According to r2SCAN+rVV10, tetragonal CuIn$_{3}$P$_{2}$Se$_{2}$ (space group P$\bar{4}$m2, #115) has a ΔE$_{f}$ of -0.4 eV atom⁻¹.
According to r²SCAN, monoclinic CdZn$_{2}$SSe$_{2}$ (space group Cm, #8) (under uniaxial strain of +3% in the [100] direction, other dimensions fixed) (remark: without LO-TO splitting) has a highest Γ-point phonon frequency of 279 cm-1.
According to GW (G0W0@HSE06), Cs2AgTlCl4F2 (space group I4/mmm) has a computed band gap of 2.3 eV.
At the r²SCAN level, rhombohedral Y$_{2}$CrN (space group R$\bar{3}$m, #166) (biaxially strained by -1.5% in the (0001) plane) shows a V/N of 20 Å³ per atom.